{"compound": "CaGdO2", "space_group": "I4_1/amd, No. 141", "method": "r²SCAN", "net spin moment [μB/atom]": 0.00}
{"compound": "FeIr4", "space_group": "I4/m, No. 87", "method": "the RPA on formation and cohesion (on r2SCAN's orbitals)", "RPA cohesive energy [eV/atom]": 6.74, "energy of formation from the elements within the RPA [eV/atom]": -0.10}
{"compound": "Li3Cu13(100) surface", "space_group": "Im-3m, No. 229", "method": "r²SCAN", "E_surf [J/m^2]": 1.43}
{"compound": "Sr2YSbO6(11-3) surface", "space_group": "P2_1/c, No. 14", "method": "r²SCAN", "E_surf [J/m^2]": 1.35}